Simulation summary

monoclinic HfO2 [P21/c], Sc on Hf's site next to interstitial H, charge -1, spin 1/2, about C1 symmetry, nucleus: Hf with 7 O at 2.04 to 2.24 Å, 3.38 Å from the atom with the most spin; PBEsol on HSE06 geometries (remark: hardly checked against measurements for such a metal; this charge is never the stable one; the orbital term is left out, and may be large; the isotropic part lacks core polarization); Hf-177 isotropic HFCC: 23.3 MHz; axial part (A∥ − A_iso)/2 of the ¹⁷⁷Hf hyperfine tensor: -1.12 MHz
HfSiO4 [I41/amd], N on O's site next to N on O's site, charge -1, spin 1/2, about C1 symmetry, nucleus: Hf with 7 O at 2.11 to 2.29 Å and 1 N at 2.14 Å, 2.14 Å from the atom with the most spin; PBEsol on HSE06 geometries (remark: this charge is never the stable one; the isotropic part lacks core polarization); Hf-177 isotropic HFCC: -16.5 MHz; axial part (A∥ − A_iso)/2 of the ¹⁷⁷Hf hyperfine tensor: 0.91 MHz